{"compound": "AlLuYLaO₆", "space_group": "R3", "method": "DFT (PBEsol)", "shear modulus (Hill average) [GPa]": 74.85, "Young's modulus (Hill average) [GPa]": 194.0, "highest zone-centre vibration of the computed cell [cm⁻¹]": 685.2, "energy of mixing from Y2LuAlO6 and La2LuAlO6 in the R-3 structure [meV/atom]": 4.119, "Poisson's ratio (Hill average)": 0.296, "longitudinal speed of sound in a polycrystal [km/s]": 6.031}